First-principles data

## Ag1 Co1 (R-3m), (11-20) surface plane, d_slab = 8.1 Å
revPBE results
remark: doubtful: it includes the strain energy of another functional's geometry
surface energy σ: 1.13 J/m²

## Al3P2As (P3m1), (11-20) surface, 9.8 Å film
SevenNet-l3i5 (machine-learned potential) results
surface energy σ: 0.79 J/m²

## Al1 Ga3 La2 Ni2 (Cmmm), (100) surface plane, d_slab = 6.4 Å
MACE-MPA-0 (machine-learned potential) results
surface energy σ: 1.11 J/m²

## Fe2 O6 Pb1 Ti1 (R3), neutral Ti_Fe (site 2 of 2), cell size N_atoms = 40
DFT (PBEsol) results
mean radial displacement of the defect's first coordination shell (positive outward): -0.060 Å
displacement d_max of the most displaced host atom: 0.103 Å

## ordered Si2.5Ge0.5C2 (I-4), In_Si (4-fold site), 1/20 substitution
DFT (PBE) results
a: 7.331 Å
c: 4.661 Å
avg. dopant–NN distance (4 neighbors): 2.228 Å
ΔV_atom/V_atom: 2.410 %

## HfSnS4 (Imma), (110) surface, 5.2 Å film
r2SCAN meta-GGA results
calculated bandgap energy: 1.57 eV

## ordered TaAs0.5P0.5 (Imm2), neutral V_P, cell size N_atoms = 36
DFT (PBE) results
mean radial displacement of the defect's first coordination shell (positive outward): 0.011 Å
displacement d_max of the most displaced host atom: 0.061 Å

## SnPtS2Se2 (P3m1), neutral S vacancy (next to 3 Sn), 24-atom cell, from the pure elements
DFT-LDA results
remark: doubtful: it includes the strain energy of another functional's geometry
formation enthalpy: 1.65 eV

## Hg2 I1 P1 (R3m)
vdW-DF-cx results
G_Hill: 6.59 GPa
modulus of elasticity (Hill average): 18.57 GPa
second-order elastic constant C33: 48.05 GPa
second-order elastic constant C44: 1.37 GPa

## rutile germania (P4_2/mnm), neutral V_O, 48-site supercell, μ_Ge at the Ge-rich limit
DFT (PBEsol) results
formation enthalpy: 1.98 eV

## Ni2GeSi (Pmc21)
DFT (PBEsol) results
remark: without LO-TO splitting
highest phonon wavenumber at q = 0 (without LO–TO splitting): 380 1/cm

## Mo1 Nb1 S2 Se2 (P-6m2), Bi_Se, 1/8 substitution
PBE+D3(BJ) results
near-Fermi-level density of states (DOS, window half-width ≈ 0.4 eV): 0.304 states/eV per atom

## hcp Tc (P63/mmc), (10-10) surface, 7.1 Å film
PET-OMat-S (machine-learned potential) results
surface energy σ: 2.65 J/m²

## Bi2 Se1 Te2 (R-3m), ultrathin sheet, 1 ML
HSE06@PBE results
calculated bandgap energy: 1.38 eV
experimental value: bulk Bi2 Se1 Te2 (R-3m): band gap 0.29 eV (maximum of Bi2Te3-Bi2Se3 solid solutions, near this composition)

## Mg1 O8 P2 Si1 (Amm2)
HSE06 hybrid DFT results
calculated largest energy gap near the Fermi level: 5.492 eV
calculated highest occupied to lowest unoccupied eigenvalue gap: 5.492 eV

## Al1 Ga1 N1 P1 (R3m), (11-20) surface plane, d_slab = 5.3 Å
DFT (PBE) results
electron affinity (EA): 4.61 eV

## Ag1 Pt2 Zn1 (Pmmm), neutral Zn_Pt, biaxially strained by +1% in the (100) plane (tetragonal {100}), cell of 32 atoms, relative to the elemental phases
PET-MAD-S 1.6 (machine-learned potential) results
formation enthalpy: -0.42 eV

## Ga1 O3 Sc1 (R32)
r2SCAN meta-GGA results
formation energy per atom: -2.91 eV per atom

## Al2 C2 Ti1 W3 (P3m1)
PET-OMat-S (machine-learned potential) results
G_Hill: 100.8 GPa
modulus of elasticity (Hill average): 255.9 GPa
second-order elastic constant C11: 299.3 GPa
second-order elastic constant C12: 91.91 GPa
second-order elastic constant C13: 145.0 GPa
second-order elastic constant C33: 304.8 GPa

## D03 triiron aluminide, Si_Al, 1/8 substitution
DFT (PBEsol) results
a: 5.645 Å
avg. dopant–NN distance (8 neighbors): 2.393 Å
ΔV_atom/V_atom: -0.798 %

## Ge4 Hf1 O16 Si2 Sn1 (C2/m)
DFT (PBE) results
remark: doubtful: it includes the strain energy of another functional's geometry
SnGe2SiO8–HfGe2SiO8 mixing energy (P2/m endmembers as reference): 3.698 meV atom⁻¹

## Ca2 F6 Pb1 (P-3m1), (10-10) surface plane, d_slab = 10.4 Å
PBE0@PBE results
calculated minimum direct band gap: 6.921 eV

## Be1 Se2 Zn1 (I-42d), (110) surface plane, d_slab = 9.7 Å
PBEsol+D3(BJ) results
VBM depth below vacuum: 5.87 eV

## Na2MnCl4 (Pbam)
PET-OMat-S (machine-learned potential) results
formation energy per atom: -1.67 eV per atom

## Si8 Ta1 Ti3 (C222), Hf_Ti (site 2 of 2), 1/6 substitution
PET-OMat-S (machine-learned potential) results
substitution energy E_sub: 0.43 eV

## ordered Zr0.25Hf0.75O2 (Cmmm), (010) surface plane, d_slab = 10.4 Å
HSE06@PBE results
VBM depth below vacuum: 8.21 eV

## wurtzite cadmium telluride (P6_3mc), (10-10) surface plane, d_slab = 12.1 Å
DFT (PBEsol) results
VBM depth below vacuum: 5.30 eV
experimental value: CdTe (F-43m): ionisation energy 5.8 eV

## CdSnSi2O7 (C2)
DFT (PBE) results
formation energy per atom: -2.17 eV per atom

## H1 Si3, ultrathin sheet, Br substitution at the outermost H sites
HSE06 hybrid DFT results
calculated minimum direct band gap: 2.316 eV

## Mo1 S2 Se2 W1, ultrathin sheet
r2SCAN+rVV10 results
remark: doubtful
VBM depth below vacuum: 6.13 eV

## RhAl3 (Pm-3m), Ga substituting for Al, 1 in 24
revPBE results
near-Fermi-level density of states (DOS, window half-width ≈ 0.4 eV): 0.312 states/eV per atom

## Bi1 Sb1 Te3 (P2/m), ultrathin sheet, 2 layers thick
PBE+D3(BJ) results
mean distance to the closest neighbouring atom: 3.044 Å
geometric thickness (center to center of the outermost atoms): 17.61 Å
average spacing between neighboring layers: 10.11 Å